compound, symmetry, system, method, remark, result
Na6CdGe2, C2/m, "antimony replacing cadmium, 1 out of 4", r2SCAN+SOC, -, density of states within about 0.4 eV of the Fermi level 0.257 states/eV per atom
Ti2Cu3Al(1 0 0) slab, Cmmm, 8.3 Å thick, r2SCAN, -, density of states within about 0.2 eV of the Fermi level 0.623 states/eV per atom; spin polarisation near the Fermi level 25.30 %; largest spin moment on one atom 0.871 μB
Pb5S4Te(1 0 0) slab, Immm, 8.5 Å thick, r2SCAN, -, mean distance to the nearest neighbour 2.751 Å; distance between the film's outermost nuclei 7.023 Å; shortest distance between two atoms 2.692 Å
Pt2B, P63/mmc, "cadmium replacing platinum, 1 out of 16", r2SCAN+SOC, -, density of states within about 0.4 eV of the Fermi level 0.411 states/eV per atom
Hf5PtZn4, P4/mmm, "indium replacing zinc (next to 8 Hf, 1 Pt and 5 Zn), 1 out of 16", PBEsol, -, substitution energy 0.52 eV
luzonite (Cu3AsS4), -, "tin replacing arsenic, 1 out of 4", r2SCAN, -, substitution energy -1.14 eV
BaNiGe, Pnma, "(010) surface, 4.2 Å film", r2SCAN+rVV10, -, electron affinity 2.29 eV
TaPt(1 0 1) slab, P4/mmm, 13.8 Å thick, LDA, -, work function 5.13 eV
La8SiGe5, I-4, "neutral H interstitial, 28-atom cell, from the pure elements", PET-OMat-S (machine-learned potential), -, formation energy -0.32 eV
layered LiNbO2, -, "tungsten replacing lithium, 1 out of 8", r2SCAN0, -, net spin moment of the cell 1 μB; largest spin moment on one atom 1.296 μB
CrCdO6I, P312, -, r2SCAN, not the ground state, formation energy -1.22 eV per atom
InGa5PAs5, Cm, -, WC, -, volume 23.6 Å³ per atom
HfV3In2C2, P3m1, "titanium replacing vanadium (site 3 of 3), 1 out of 12", optB88-vdW, doubtful: it includes the strain energy of another functional's geometry, substitution energy -0.86 eV
K2PdS2, Cmc21, -, PET-MAD-S 1.6 (machine-learned potential), -, shear modulus (Hill average) 15.41 GPa; Young's modulus (Hill average) 40.47 GPa; Poisson's ratio (Hill average) 0.314; longitudinal speed of sound in a polycrystal 4.127 km/s; transverse speed of sound in a polycrystal 2.151 km/s; elastic Debye temperature 245.7 K
BaCaMgAu2, I-4m2, -, r2SCAN, -, density of states within about 0.4 eV of the Fermi level 0.598 states/eV per atom
NbVO5, P4/nmm, -, PBEsol, -, mean electronic relative permittivity 5.598; long-wavelength refractive index (mean over directions) 2.366